Computed values

| Compound | Symmetry | Case | Functional | Remark | Result |
|---|---|---|---|---|---|
| alpha-quartz SiO2 | P3221 | P on O's site, net spin 1 μB at charge +4 and 0 μB at charge +3, in a metastable form at charge +4 | HSE06 | it has rearranged away from the named sites; one charge is never the lowest (negative U); an unsure charge correction; such values missed their lab check | lattice relaxation energy in charge state +4, starting from the relaxed structure of charge state +3 2.14 eV; lattice relaxation energy in charge state +3, starting from the relaxed structure of charge state +4 2.82 eV |
| amorphous Al2O3 between Mo(110) electrodes with 6.2 more O per nm² | - | Al atom (bonded to 4 O at 1.77 to 1.82 Å; 2.1 Å from the defect's centre; 2.5 Å into the amorphous Al2O3 from the electrode's outer plane) at an O vacancy (3.9 Å into the amorphous Al2O3 from the electrode's outer plane) in a stack | PBEsol ΔSCF on r²SCAN geometries | atoms' shifts narrowly missed their lab check; one small model of the interface; the stack has a lower, rebuilt form; includes a wider rearrangement of the stack; the frozen core made Al's shifts 12% off in test molecules | Al 2p core-level shift (CLS) referenced to the same atom in the defect-free cell 0.31 eV; initial-state contribution to the Al 2p core-level shift relative to the same atom without the defect 0.62 eV; final-state contribution to the Al 2p core-level shift relative to the same atom without the defect -0.31 eV |
| gas-phase reaction Fe(CO)4(OH2) → Fe(CO)4 + H2O | - | - | a collision-limit estimate on CCSD(T)//PBE0-D3(BJ) | not checked against measurements; a ground state's spin is unsure; a large T1 diagnostic | upper-limit estimate of log10(k∞ / s⁻¹) at T = 200 °C 10.4; upper-limit estimate of log10(k∞ / s⁻¹) at T = 300 °C 11.6; upper-limit estimate of log10(k∞ / s⁻¹) at T = 400 °C 12.5 |
| bixbyite diindium trioxide | Ia-3 | Mg-on-In substitution, charge +1, spin 1, on the In site with 6 O at a mean 2.19 Å, about C1 symmetry, nucleus: Mg with 6 O at 2.06 to 2.20 Å, part of the defect, 2.2 Å from the atom with the most spin | r²SCAN on HSE06 geometries | a lower, rearranged state exists | ²⁵Mg nuclear quadrupole coupling constant 5.04 MHz; site spin magnetisation (Voronoi-cell integration) -0.012 electrons |
| Co (0001), bare | - | inhibitor layer of (dimethylamino)trimethylsilane (bound by SiMe3(NMe2) → SiC5H14N* + ½ H2), in-plane cell area 1.47 nm² | optB88-vdW//r²SCAN+rVV10 | r2SCAN+rVV10 missed its lab check on layers' densities and losses | differential adsorption reaction energy per molecule, 0 → 0.7 molecules/nm² (negative = exothermic) -0.64 eV; differential adsorption reaction energy per molecule, 0.7 → 1.4 molecules/nm² (negative = exothermic) -0.53 eV; differential adsorption reaction energy per molecule, 1.4 → 2 molecules/nm² (negative = exothermic) -0.49 eV; differential adsorption reaction energy per molecule, 2 → 2.7 molecules/nm² (negative = exothermic) 0.38 eV |
| SiCl4 adsorbed on Si(111), with one Cl on each top Si atom | - | coverage 0.87 per nm², intact | RPBE-D3//r²SCAN+rVV10 | not checked against measurements | electronic adsorption energy ΔE_ads, exothermic negative -0.27 eV |
| carbon | Fd-3m | substitutional Co impurity, defect charge +1, concentration 1e20 cm⁻³, carrier-phonon scattering not included | r²SCAN + T-matrix and Boltzmann transport | this method missed its lab check on dopants that give free carriers | LTC at room temperature with the defect modelled solely by its mass difference ΔM 658 W/m·K; LTC at room temperature with the defect modelled solely by changes in interatomic force constants 1010 W/m·K |
| the reaction cyclo[CCH(O)CHCCHCH]* → CHCCHCHCCHO* on W(110) | - | - | rev-vdW-DF2 | - | C···C distance in the TS, breaking bond 1.81 Å; imaginary frequency of the transition state (magnitude, rigid slab) 404 cm⁻¹; net charge on the adsorbate at the saddle point (Bader partitioning) -2.34 e; ZPE correction to the forward barrier -0.05 eV |